First-principles data

According to DFT-r2SCAN, uranium iridium antimonide (U3Ir3Sb4) (I-43d, No. 220) has a N(EF) with SOC of 0.62 per eV per atom.
At the DFT-r2SCAN level, CaRu2CP (Cmcm) shows an average imaginary part of the interband relative permittivity (800–2500 nm) of 26.